First-principles data

We ran transition-state theory on rev-vdW-DF2//r²SCAN+rVV10 on the reaction C6H11O* + H2O → C6H12O + OH* at a full inhibitor layer of 3-hexyne (bound by hexyne + H* → C6H11*; 2.8 per nm²) on native oxide of Co metal (wurtzite CoO(0001) model, 5.7 bridging OH groups per nm²) (A = 1.40 nm², P = 10 Pa) (remark: r2SCAN+rVV10 missed its lab check on layers' densities and losses; a higher saddle may lie on the way; includes a rearrangement of the surface; the top comes before the co-reactant splits; this method nearly closes the oxide's gap) and found that its Arrhenius activation energy of the reaction from the adsorbed state (250 °C) is 1.33 eV and its log10 of the rate constant of the reaction from the adsorbed state in s⁻¹ (250 °C) is 0.5.